Simulation summary

a shorted capacitor of polar (Pca21) Hf0.5Zr0.5O2 (001) between W(110) electrodes (8 cation planes thick, ordered alloy, bcc W strained to fit the film, single domain, polarization counted from cubic fluorite, with Ge in place of all the outermost cations at its top interface, polarized away from the top interface, planes counted from the interface that the polarization points away from) was studied in r2SCAN+rVV10 (remark: not checked against measurements; an interface reacted), where its layer-resolved out-of-plane cation–anion polar shift (cation layer 2) equals 0.20 Å, its layer-resolved out-of-plane cation–anion polar shift (cation layer 3) equals 0.24 Å, its layer-resolved out-of-plane cation–anion polar shift (cation layer 4) equals 0.26 Å, its layer-resolved out-of-plane cation–anion polar shift (cation layer 5) equals 0.26 Å, its layer-resolved out-of-plane cation–anion polar shift (cation layer 6) equals 0.27 Å and its layer-resolved out-of-plane cation–anion polar shift (cation layer 7) equals 0.27 Å.